Computed values

MgPbZn2Se2S2 (space group Cm)
functional: GGA-PBEsol
m_e*: 0.23 m₀